Calculated properties

Calculations on Nb₆Pt₇ [R3̄m] with DFT (PBEsol) yield an average DOS within approximately ±0.4 eV of the Fermi level of 0.854 states/eV per atom, a G_VRH of 90.55 GPa, an isotropic Young's modulus in the Voigt–Reuss–Hill (VRH) scheme of 242.8 GPa, a single-crystal elastic constant C11 of 458.3 GPa, a single-crystal elastic constant C12 of 175.5 GPa and a single-crystal elastic constant C13 of 142.6 GPa. Calculations on BeCu₂SnSe₄ [Fmm2] with DFT-LDA yield an average DOS within approximately ±0.4 eV of the Fermi level of 0.243 states/eV per atom. With r2SCAN meta-GGA, we obtain for UTcC₂ [Pnma] (applied [001]–[100] shear of +1.5%) an average DOS within approximately ±0.4 eV of the Fermi level of 1.198 states/eV per atom, an elastic strain energy of 0.927 meV/atom and a σ_shear of 1.705 GPa. Calculations on Cr2B [Fddd] (+3.6% biaxial strain in the (001) plane, other dimensions held) with DFT (PBEsol) yield an average DOS within approximately ±0.4 eV of the Fermi level of 0.872 states/eV per atom, an elastic strain energy of 51.55 meV/atom and an average of the two in-plane principal stresses (tension taken as positive) of 23.03 GPa. Calculations on ZrNb₃Se₈ [R3̄m] with vdW-DF-C09 yield an average DOS within approximately ±0.4 eV of the Fermi level of 0.544 states/eV per atom. Calculations on MgMnCu₄Zn₂ [P4/mmm] (+3% biaxial strain in (100), no Poisson relaxation) with r2SCAN meta-GGA yield an average DOS within approximately ±0.4 eV of the Fermi level of 0.304 states/eV per atom and a max. atomic spin moment ms of 4.019 Bohr magnetons. With r2SCAN meta-GGA, we obtain for ordered CdGe₀.₅Si₀.₅As₂ [P1] an average DOS within approximately ±0.4 eV of the Fermi level of 0.175 states/eV per atom. With optB88-vdW, we obtain for Pt12Ag3Sn [P4/mmm] (on the lattice of Ni12Ag3Sn) an average DOS within approximately ±0.4 eV of the Fermi level of 0.550 states/eV per atom. With OFR2, we obtain for Ir₃Co [Imm2] (two-up, one-down spin sequence) an average DOS within approximately ±0.4 eV of the Fermi level of 1.187 states/eV per atom, a spin polarization near the Fermi level of -4.70 %, a max. atomic spin moment ms of 1.787 Bohr magnetons and an E − E(parallel-spin start) of 65.40 meV per Co atom. With DFT (PBEsol), we obtain for Pb₇In₃O₂ [Cmmm] an average DOS within approximately ±0.4 eV of the Fermi level of 0.412 states/eV per atom. With vdW-DF-cx, we obtain for Y₃Li₄Ge₄ [Immm] (constrained to the Y₃Cu₄Ge₄ lattice) an average DOS within approximately ±0.4 eV of the Fermi level of 0.241 states/eV per atom. With r2SCAN meta-GGA, we obtain for Ta₄V₃CrFe₄ [P2/m] an average DOS within approximately ±0.4 eV of the Fermi level of 1.102 states/eV per atom, a G_VRH of 91.43 GPa, an isotropic Young's modulus in the Voigt–Reuss–Hill (VRH) scheme of 244.6 GPa, a Poisson's ratio (Voigt–Reuss–Hill average) of 0.338, a longitudinal acoustic velocity (polycrystalline average) of 5.615 km s⁻¹ and a transverse acoustic velocity vT in polycrystalline form of 2.779 km s⁻¹. Calculations on TaS₂ [Fmm2] (orthorhombic Fmm2 starting geometry) with r²SCAN+rVV10 yield an average DOS within approximately ±0.4 eV of the Fermi level of 0.609 states/eV per atom. Calculations on SrIrIn [Pnma] with DFT (PBEsol) yield an average DOS within approximately ±0.4 eV of the Fermi level of 0.461 states/eV per atom. With DFT (PBEsol), we obtain for W3MoCu2Co10 [P4/mmm] (at 5 GPa) an average DOS within approximately ±0.4 eV of the Fermi level of 0.997 states/eV per atom and a spin polarization near the Fermi level of -9.07 %. Calculations on TaNb₅C₆ [R32] (under biaxial strain of -1.5% in the (0001) plane) with DFT (PBEsol) yield an average DOS within approximately ±0.4 eV of the Fermi level of 0.411 states/eV per atom, an elastic strain energy of 11.00 meV/atom and an average of the two in-plane principal stresses (tension taken as positive) of -9.252 GPa. Calculations on Zr4ZnCdC [P-1] with DFT (PBEsol) yield an average DOS within approximately ±0.4 eV of the Fermi level of 0.757 states/eV per atom. With r2SCAN meta-GGA, we obtain for Ag₂GeS₃ [Cm] an average DOS within approximately ±0.4 eV of the Fermi level of 0.366 states/eV per atom. With BEEF-vdW, we obtain for Ni7Ge4 [Imm2] an average DOS within approximately ±0.4 eV of the Fermi level of 0.522 states/eV per atom. Calculations on Ba3CoV2O9 [P-3m1] (on the lattice of Ba3CoNb2O9) with DFT (PBEsol) yield an average DOS within approximately ±0.4 eV of the Fermi level of 0.229 states/eV per atom, a spin polarization near the Fermi level of -94.85 % and a max. atomic spin moment ms of 2.567 Bohr magnetons. With WC, we obtain for Sr₅Pt₂Sn [I4/mcm] an average DOS within approximately ±0.4 eV of the Fermi level of 0.521 states/eV per atom. With DFT (PBEsol), we obtain for Ge₄Si₅C₃ [P3m1] (+1.6% biaxial strain in (0001), no Poisson relaxation) an average DOS within approximately ±0.4 eV of the Fermi level of 0.143 states/eV per atom, an elastic strain energy of 4.916 meV/atom and an average of the two in-plane principal stresses (tension taken as positive) of 3.298 GPa. Calculations on Ta₄WSe₁₀ [R3m] with r²SCAN+rVV10 yield an average DOS within approximately ±0.4 eV of the Fermi level of 0.516 states/eV per atom. Calculations on ordered WSe₁.₆Te₀.₄ [P3m1] with r²SCAN+rVV10 yield an average DOS within approximately ±0.4 eV of the Fermi level of 0.411 states/eV per atom. With DFT-LDA, we obtain for Ru4CoIr7 [C2] (-2.4% uniaxial strain along [010]) an average DOS within approximately ±0.4 eV of the Fermi level of 0.988 states/eV per atom. With r2SCAN meta-GGA, we obtain for Mg2Cu3Si-type Mn₂Co₃Ge (under biaxial strain of -1.5% in the (112̄0) plane) an average DOS within approximately ±0.4 eV of the Fermi level of 0.600 states/eV per atom, a spin polarization near the Fermi level of -46.42 %, a max. atomic spin moment ms of 3.858 Bohr magnetons, an elastic strain energy of 5.285 meV/atom and an average of the two in-plane principal stresses (tension taken as positive) of -4.343 GPa. With DFT (PBEsol), we obtain for Y₉In₃O₂ [P3̄m1] an average DOS within approximately ±0.4 eV of the Fermi level of 0.771 states/eV per atom. With HSE06 hybrid DFT, we obtain for Lu₂Zn₃Si [Fmmm] an average DOS within approximately ±0.4 eV of the Fermi level of 0.408 states/eV per atom. Calculations on Y3Sc3AsSe5 [Cm] (on the lattice of Y3Sc3AsS5) with HSE06 hybrid DFT yield an average DOS within approximately ±0.4 eV of the Fermi level of 0.350 states/eV per atom. Calculations on Ta₅Ga₃ [I4/mcm] (+1.6% biaxial strain in (110), no Poisson relaxation) with GAM yield an average DOS within approximately ±0.4 eV of the Fermi level of 0.617 states/eV per atom. Calculations on Fe₃CoPtNi₇ [Pmmm] (+1% biaxial strain in (001), no Poisson relaxation) with r2SCAN meta-GGA yield an average DOS within approximately ±0.4 eV of the Fermi level of 0.569 states/eV per atom, a spin polarization near the Fermi level of -50.60 % and a max. atomic spin moment ms of 3.164 Bohr magnetons. Calculations on La3Fe2O7 [I4/mmm] with r²SCAN+rVV10 yield an average DOS within approximately ±0.4 eV of the Fermi level of 0.305 states/eV per atom, a spin polarization near the Fermi level of -68.29 % and a max. atomic spin moment ms of 3.601 Bohr magnetons.